r2SCAN+rVV10 predicts that orthorhombic Ga₂Zr₆Sc₃Ge₆Te (Pnma, no. 62) has an elongation of the equilibrium shape of 1.17, a flatness of the equilibrium shape of 1.82, a share of the equilibrium shape on its main form of face of 44 %, a mean surface energy of the equilibrium shape of 1.21 J/m², a formation energy of a 5 nm particle of -0.668 eV per atom and a sphericity of the equilibrium shape of 0.83.